First-principles data

Task: estimate the DFT-r2SCAN result for S_i migration in Mo3Si (space group Pm-3n) (rate-limiting transition state for 3D diffusion, S with 3 Mo and 2 Si neighbors).
Answer: shortest S-Mo distance 2.19 Å, shortest S-Si distance 2.37 Å, distance of S from the nearest ideal Mo site 1.73 Å and length of S's hop 1.88 Å